Simulation summary

r²SCAN predicts that a random alloy of Cu0.25Ag0.75GaSe2 (I-42d) has a mean nearest-neighbor Cu–Se bond distance of 2.44 Å and a mean nearest-neighbor Ag–Se bond distance of 2.64 Å.
r²SCAN gives a random alloy of Ge0.881Ti0.119O2 (P42/mnm) a mean nearest-neighbor Ge–O bond distance of 1.89 Å and a mean nearest-neighbor Ti–O bond distance of 1.94 Å.
r²SCAN predicts that a random solid solution of Cr$_{0.25}$Ti$_{0.75}$Rh$_{3}$ (Pm$\bar{3}$m) has a mean nearest-neighbor Ti–Rh bond distance of 2.70 Å and a mean nearest-neighbor Cr–Rh bond distance of 2.68 Å.
r²SCAN gives a random solid solution of Nb$_{0.278}$Ta$_{0.722}$Ge$_{2}$ (P6$_{2}$22) a mean nearest-neighbor Ta–Ge bond distance of 2.79 Å and a mean nearest-neighbor Nb–Ge bond distance of 2.79 Å.
r2SCAN+rVV10 gives a random solid solution of PbSe$_{0.743}$Te$_{0.257}$ (Fm$\bar{3}$m) a mean nearest-neighbor Pb–Te bond distance of 3.20 Å and a mean nearest-neighbor Pb–Se bond distance of 3.09 Å.
r²SCAN predicts that a random solid solution of ZnGeP$_{0.214}$As$_{1.786}$ (I$\bar{4}$2d) has a mean nearest-neighbor Zn–As bond distance of 2.45 Å, a mean nearest-neighbor Zn–P bond distance of 2.37 Å, a mean nearest-neighbor Ge–As bond distance of 2.44 Å and a mean nearest-neighbor Ge–P bond distance of 2.36 Å.
r2SCAN+rVV10 predicts that a random solid solution of Sn$_{0.257}$Pb$_{0.743}$Te (Fm$\bar{3}$m) has a mean nearest-neighbor Pb–Te bond distance of 3.24 Å and a mean nearest-neighbor Sn–Te bond distance of 3.19 Å.
r²SCAN gives a random solid solution of V$_{0.75}$Sc$_{0.25}$N (Fm$\bar{3}$m) a mean nearest-neighbor Sc–N bond distance of 2.16 Å and a mean nearest-neighbor V–N bond distance of 2.10 Å.
r2SCAN+rVV10 predicts that a random alloy of Cd0.25Zn0.75S (P63mc) has a mean nearest-neighbor Cd–S bond distance of 2.51 Å and a mean nearest-neighbor Zn–S bond distance of 2.34 Å.
r²SCAN predicts that a random solid solution of MgBi$_{1.286}$Ta$_{0.714}$O$_{6}$ (P4$_{2}$/mnm) has a mean nearest-neighbor Ta–O bond distance of 2.00 Å and a mean nearest-neighbor Bi–O bond distance of 2.10 Å.
r2SCAN+rVV10 predicts that a random alloy of Pb0.633Ag0.367Se (Fm-3m) has a mean nearest-neighbor Pb–Se bond distance of 2.99 Å and a mean nearest-neighbor Ag–Se bond distance of 2.86 Å.
r2SCAN+rVV10 gives a random solid solution of AgInS$_{1.8}$Te$_{0.2}$ (I$\bar{4}$2d) a mean nearest-neighbor Ag–Te bond distance of 2.79 Å, a mean nearest-neighbor Ag–S bond distance of 2.55 Å, a mean nearest-neighbor In–Te bond distance of 2.75 Å and a mean nearest-neighbor In–S bond distance of 2.48 Å.
r2SCAN+U gives a random solid solution of GdMn$_{0.75}$Ti$_{0.25}$O$_{3}$ (Pnma) a mean nearest-neighbor Ti–O bond distance of 1.98 Å and a mean nearest-neighbor Mn–O bond distance of 2.07 Å.
r2SCAN+rVV10 gives a random solid solution of Cd$_{0.133}$Pb$_{0.867}$S (Fm$\bar{3}$m) a mean nearest-neighbor Pb–S bond distance of 2.96 Å and a mean nearest-neighbor Cd–S bond distance of 2.79 Å.
r2SCAN+U gives a random alloy of ZnV1.5Fe0.5O4 (I41/a) a mean nearest-neighbor V–O bond distance of 2.02 Å and a mean nearest-neighbor Fe–O bond distance of 2.03 Å.
r²SCAN gives a random solid solution of Zn$_{0.367}$Mg$_{0.633}$SiAs$_{2}$ (I$\bar{4}$2d) a mean nearest-neighbor Mg–As bond distance of 2.59 Å and a mean nearest-neighbor Zn–As bond distance of 2.49 Å.
r2SCAN+U predicts that a random solid solution of Ta$_{2}$V$_{0.25}$Cr$_{0.75}$O$_{6}$ (P4$_{2}$/mnm) has a mean nearest-neighbor V–O bond distance of 2.13 Å and a mean nearest-neighbor Cr–O bond distance of 2.13 Å.
r²SCAN gives a random solid solution of Zr$_{0.25}$Nb$_{0.75}$B$_{2}$ (P6/mmm) a mean nearest-neighbor Nb–B bond distance of 2.46 Å and a mean nearest-neighbor Zr–B bond distance of 2.48 Å.
r2SCAN+rVV10 gives a random solid solution of WSe$_{0.233}$Te$_{1.767}$ (P6$_{3}$/mmc) a mean nearest-neighbor W–Te bond distance of 2.72 Å and a mean nearest-neighbor W–Se bond distance of 2.54 Å.
r2SCAN+U gives a random solid solution of LaSc$_{0.375}$V$_{0.625}$O$_{3}$ (P2$_{1}$/c) a mean nearest-neighbor V–O bond distance of 2.03 Å and a mean nearest-neighbor Sc–O bond distance of 2.08 Å.
r²SCAN predicts that a random solid solution of Cu$_{3}$Sb$_{0.5}$Fe$_{0.5}$S$_{4}$ (I$\bar{4}$2m) has a mean nearest-neighbor Sb–S bond distance of 2.43 Å and a mean nearest-neighbor Fe–S bond distance of 2.25 Å.
r²SCAN predicts that a random alloy of CaAl3GaO7 (C2/c) has a mean nearest-neighbor Al–O bond distance of 1.77 Å and a mean nearest-neighbor Ga–O bond distance of 1.84 Å.
r²SCAN predicts that a random alloy of Ga0.867B0.133N (P63mc) has a mean nearest-neighbor Ga–N bond distance of 1.94 Å and a mean nearest-neighbor B–N bond distance of 1.69 Å.
r2SCAN+rVV10 gives a random solid solution of Ba$_{3}$Bi$_{0.5}$Sb$_{0.5}$N (P6$_{3}$/mmc) a mean nearest-neighbor Ba–Bi bond distance of 3.91 Å and a mean nearest-neighbor Ba–Sb bond distance of 3.90 Å.
r²SCAN gives a random solid solution of Zn$_{0.375}$Be$_{0.625}$SiN$_{2}$ (Pna2$_{1}$) a mean nearest-neighbor Be–N bond distance of 1.82 Å and a mean nearest-neighbor Zn–N bond distance of 1.98 Å.
r²SCAN gives a random solid solution of Ni$_{0.031}$Sr$_{0.969}$O (Fm$\bar{3}$m) a mean nearest-neighbor Sr–O bond distance of 2.58 Å and a mean nearest-neighbor Ni–O bond distance of 2.62 Å.
r²SCAN predicts that a random alloy of Sn0.881Ge0.119O2 (P42/mnm) has a mean nearest-neighbor Sn–O bond distance of 2.06 Å and a mean nearest-neighbor Ge–O bond distance of 1.93 Å.
r2SCAN+rVV10 gives a random solid solution of MoO$_{0.744}$S$_{1.256}$ (R3m) a mean nearest-neighbor Mo–S bond distance of 2.39 Å and a mean nearest-neighbor Mo–O bond distance of 2.05 Å.
r²SCAN predicts that a random solid solution of In$_{2}$Si$_{0.5}$Ge$_{1.5}$O$_{7}$ (C2/m) has a mean nearest-neighbor Si–O bond distance of 1.63 Å and a mean nearest-neighbor Ge–O bond distance of 1.75 Å.
r2SCAN+rVV10 gives a random solid solution of Ca$_{2.25}$Sr$_{0.75}$SiO (Pnma) a mean nearest-neighbor Sr–O bond distance of 2.49 Å and a mean nearest-neighbor Ca–O bond distance of 2.37 Å.
r²SCAN gives a random solid solution of Fe$_{0.75}$Co$_{0.25}$B (Pnma) a mean nearest-neighbor Co–B bond distance of 2.13 Å and a mean nearest-neighbor Fe–B bond distance of 2.15 Å.
r²SCAN gives a random alloy of Co0.733Ir0.267Al (Pm-3m) a mean nearest-neighbor Co–Al bond distance of 2.49 Å and a mean nearest-neighbor Ir–Al bond distance of 2.54 Å.